Simulation summary

| Compound | Space group | Case | Functional | Result |
|---|---|---|---|---|
| CsHg2Br4 (cesium mercury bromide) | P-1 | - | r2SCAN+rVV10 | density 5.84 g cm⁻³; energy above the lowest-energy combination of other phases 36 meV atom⁻¹; cohesive energy (E_coh) 2.12 eV atom⁻¹ |
| GeIn2Na2S6 | Cc | - | r²SCAN | K_0 24 GPa |
| Ti-Hg compound TiHg | P4/mmm | (101) surface | r²SCAN | surface formation energy 1.32 J/m² |
| HfSnO4 (hafnium tin oxide) | Cmmm | - | r2SCANh, of the electrons alone, at long wavelengths | optical birefringence 0.124; refractive index (RI) 1.998 |